Calculations on I4/mmm Bi2O2Se(101) on C2/m HgCdO2(010) with r²SCAN+rVV10 with HSE06 band edges (remark: this method missed its lab check) yield a conduction band offset of the film with respect to the substrate of 0.29 eV.
Calculations on Co₅Hf₄Zn in P4/mmm, #123 with r²SCAN + spin-orbit coupling yield a magnetocrystalline anisotropy K of 2.34 MJ/m³, a magnetic anisotropy energy (MAE) of 0.44 meV per magnetic atom, an anisotropy field Ba of 27 T, a κ (magnetic hardness) of 7.73 and a theoretical maximum energy product of 10 kJ/m³.
Calculations on Cl₇PoTi₃ in P3m1, #156 with HSE yield a calculated Eg (1L) of 2.23 eV.
Calculations on valence-band holes in O₂Sr in Pnma, #62 with HSE06 + spin-orbit coupling yield a S at carrier concentration 1e+19 cm⁻³ and T = 900 K of 657 uV/K.
Calculations on the GaTe/BiTeI vdW heterojunction with r²SCAN+rVV10 with HSE06 band edges yield a conduction band offset of the top layer with respect to the bottom layer of 1.771 eV.
Calculations on Ag₂InPtSc₄ in R-3m, #166 with r²SCAN yield a main component Vzz of the EFG tensor at Pt of 14.0 ×10²¹ V/m² and an asymmetry parameter η of the Pt EFG tensor of 0.00.
Calculations on RbMgFe2Cl8 in C2/m with HSE yield a calculated band gap of 0.36 eV.
With r²SCAN, we obtain for huntite (C₄CaMg₃O₁₂) (temperature: 600 K) a percent of heat-carrying phonon scattering due to four-phonon processes of 29 and a 100 × κC/(κP + κC) of 35.
Calculations on Au₂MoPd₅ in I4/mmm, #139 with r²SCAN + spin-orbit coupling yield a m_orb(Mo) for M ∥ [110] of -0.001 Bohr magnetons and a Mo orbital moment for magnetization along the c axis of -0.019 Bohr magnetons.
Calculations on ordered Hg₀.₂₅Cd₀.₇₅S in Pmn2₁, #31 with HSE06 + spin-orbit coupling yield a Seebeck coefficient at zero doping and 900 K with 1/τ(E) ∝ DOS(E) of -966 uV/K.
With r²SCAN with HSE06 band edges, we obtain for an Al interstitial in chalcopyrite Ga₀.₅Al₀.₅As (remark: further charges may be stable) an ε(+3/+1) − Ev of 0.23 eV and an Ec − ε(+3/+1) of 1.85 eV.
With r²SCAN, we obtain for CPt₂Y₆ in P2₁/c, #14 a main component Vzz of the EFG tensor at Pt of 20.3 ×10²¹ V/m² and an asymmetry parameter η of the Pt EFG tensor of 0.33.
With r²SCAN+rVV10, we obtain for AgCl₈Hg₃ in P-1, #2 a main component Vzz of the EFG tensor at Ag of -6.29 ×10²¹ V/m² and an asymmetry parameter η of the Ag EFG tensor of 0.21.
With r²SCAN, we obtain for Y6Pt2AsSe3 in C2/m a net spin moment of 0.00 μB/atom.
With r²SCAN, we obtain for NpO₈P₂Rb in P-3, #147 a calculated band gap with SOC of 0.98 eV.
With r²SCAN with HSE06 band edges, we obtain for a Ga interstitial in Cr₂GaO₈Rb in C2/m, #12 a classical barrier for nonradiative hole capture in charge state +1 of 0.08 eV.
Calculations on SrCa3Ir in C2/m with r²SCAN yield a main component Vzz of the EFG tensor at Ir of -10.6 ×10²¹ V/m² and an asymmetry parameter η of the Ir EFG tensor of 0.08.
Calculations on N₂TeU₂ in I4/mmm, #139 with r²SCAN yield a net spin moment of 0.80 μB/atom.
Calculations on ordered Sr₀.₅Ca₀.₅AuSb in P-3m1, #164 with r²SCAN+rVV10 yield a main component Vzz of the EFG tensor at Au of 37.9 ×10²¹ V/m², an asymmetry parameter η of the Au EFG tensor of 0.00, a magnitude of e²qQ/h at the Au site of 502 MHz and a position of the highest-frequency peak in the gold NQR spectrum of 251 MHz.
Calculations on substitutional Nb on the W site in Ca₂MgO₆W in P2₁/c, #14 (in the growth environment that most promotes this defect) with r²SCAN with HSE06 band edges yield a formation energy E_f of the defect with charge 0 for a Fermi level at the top of the valence band of 1.75 eV and a formation energy E_f of the defect with charge -1 for a Fermi level at the top of the valence band of 2.86 eV.
Calculations on Ag₂Ba₅P in C2/c, #15 with r²SCAN yield an average Bader charge of Ba of 1.05 e, an average Bader charge of Ag of -1.65 e and an average Bader charge of P of -1.96 e.
Calculations on the 193Ir Mössbauer spectrum of La3IrGa in C2/m with r²SCAN yield a nuclear quadrupole splitting of Ir of -1.23 mm/s, a main component Vzz of the EFG tensor at Ir of -7.29 ×10²¹ V/m² and an asymmetry parameter η of the Ir EFG tensor of 0.77.
Calculations on a neutral Zn vacancy in CaMgZnF6 in P-31c (Zn-rich) with r²SCAN (remark: ends as Mg on Zn's site, 4.9 Å from a vacancy of Mg) yield an energy of formation of 8.97 eV.
Calculations on Li₃N₃OsSr in R-3, #148 with r²SCAN yield a main component Vzz of the EFG tensor at Os of 6.52 ×10²¹ V/m², an asymmetry parameter η of the Os EFG tensor of 0.06, a magnitude of e²qQ/h at the Os site of 136 MHz and a position of the highest-frequency peak in the osmium NQR spectrum of 67.9 MHz.
With r²SCAN+rVV10, we obtain for 197Au Mössbauer spectroscopy of Ag₂AuBr₈Cs in P-1, #2 a nuclear quadrupole splitting of Au of 0.55 mm/s, a main component Vzz of the EFG tensor at Au of 4.76 ×10²¹ V/m² and an asymmetry parameter η of the Au EFG tensor of 0.77.
With r²SCAN+rVV10, we obtain for Cs₅I₄N₂ in P2/m, #10 a mh at 2° to the (100) plane normal of 19 m0 and an effective mass of holes at 2° to the c-axis of 28 m0.
With r²SCAN + spin-orbit coupling, we obtain for GaMoPt₆ in P4/mmm, #123 a Mo orbital moment for magnetization along the c axis of 0.015 Bohr magnetons and a m_orb(Mo) for M ∥ [110] of 0.029 Bohr magnetons.
With r²SCAN, we obtain for 193Ir Mössbauer spectroscopy of IrMn₃Rh₁₂ in P4/mmm, #123 a nuclear quadrupole splitting of Ir of -0.09 mm/s.
Calculations on Ag₂La₂Zn in C2/m, #12 with r²SCAN yield a main component Vzz of the EFG tensor at Zn of 4.24 ×10²¹ V/m², an asymmetry parameter η of the Zn EFG tensor of 0.32, a magnitude of e²qQ/h at the Zn site of 12.5 MHz and a position of the highest-frequency peak in the zinc NQR spectrum of 3.68 MHz.
Calculations on Au₂Zr in P6/mmm, #191 with r²SCAN yield a main component Vzz of the EFG tensor at Au of 24.8 ×10²¹ V/m² and an asymmetry parameter η of the Au EFG tensor of 0.00.
With r²SCAN+rVV10, we obtain for 1L-WSe₂ contacted by Ga(010) a vacuum level with the sheet relative to that without it of -0.292 eV.
Calculations on Rh on Hf's site in amorphous HfO2 with HSE (remark: this method failed its lab check; a learned potential made the glass) yield a CTL standard deviation across sites, (0/-1), relative to E_VBM of 0.24 eV, a CTL standard deviation across sites, (-1/-2), relative to E_VBM of 0.48 eV, a CTL standard deviation across sites, (-2/-3), relative to E_VBM of 0.46 eV and a CTL standard deviation across sites, (-1/-3), relative to E_VBM of 0.30 eV.